Simulation summary

Formula  Space group  Case  Theory  Remark  Specific surface energy [J/m2]  lab value
(11-20) Mn2STe surface  R3m, No. 160  slab thickness = 8.3 Å  GGA-PBEsol  doubtful: it includes the strain energy of another functional's geometry  0.43  -
(111) cubic SnMg2 surface  -  slab thickness = 7.8 Å  GGA-PBEsol  -  0.52  -
(111) Zr3Mg surface  Pm-3m, No. 221  slab thickness = 10.2 Å  PW91  doubtful: it includes the strain energy of another functional's geometry  1.45  -
(110) beta-Y2Si2O7 surface  -  slab thickness = 10.7 Å  r2SCAN+rVV10  -  1.27  -
(110) Ta2O5 surface  Cmmm, No. 65  slab thickness = 11.1 Å  SevenNet-l3i5+D3(BJ) (machine-learned potential)  -  0.83  -
(100) ZnCd2S2Se surface  I-4m2, No. 119  slab thickness = 8.1 Å  PET-OMat-S (machine-learned potential)  -  0.30  -
(10-10) Mo3CP2 surface  R32, No. 155  slab thickness = 7.8 Å  GGA-PBEsol  -  2.55  -
ZrO2  Pnma  (001) surface, 9.7 Å film  SevenNet-l3i5 (machine-learned potential)  -  0.70  ZrO2 (monoclinic, P21/c): mean surface energy 2.9 J/m² (surface enthalpy, hydrated surface, averaged over facets, calorimetry on nanoparticles)